Calculated properties

CoAl2Ru in Fm-3m, (110) facet, 6.2 Å film / DFT (PBE) / calculated band gap Eg: 0.0 eV
MoW2Ge6 in C222 / PBE0 / calculated band gap Eg: 0.0 eV